DFT results

According to Meep, on r²SCAN+U with the gap of HSE06, KCu5V3O13 (P-1) has a wire-grid polarisation extinction ratio for 193 nm light of 33.9 dB and a wire grid polarizer transmission (193 nm) of 28 %.
At the Meep, on r²SCAN+rVV10 level, the gold tin selenide AuSn3Se2 (I4/mmm, #139) shows a wire-grid polarisation extinction ratio for 193 nm light of 8.4 dB and a wire grid polarizer transmission (193 nm) of 23 %.
According to Meep, on r²SCAN, the lithium titanium niobium nitride Li2Ti3NbN6 (C2/m, #12) (gap: HSE06, wavelength: 193, period: 100, width: 30, height: 150) has a wire-grid polarisation extinction ratio for 193 nm light of 27.8 dB and a wire grid polarizer transmission (193 nm) of 28 %.
According to Meep, on r²SCAN with the gap of HSE06, Al1 Sb1 Te1 Zn1 (R3m, #160) has a wire-grid polarisation extinction ratio for 193 nm light of 18.0 dB and a wire grid polarizer transmission (193 nm) of 34 %.